First-principles data

| compound | space group | system | method | density of states within about 0.4 eV of the Fermi level [states/eV per atom] |
|---|---|---|---|---|
| hR24-tungsten triboride | R3̄m, #166 | phosphorus on the boron site, substituted fraction x = 1/24 | DFT (LDA) | 0.173 |
| tetragonal PdAu₆ | P4/mmm, #123 | mercury on the gold site (10-fold site), substituted fraction x = 1/24 | hybrid DFT (HSE06) | 0.229 |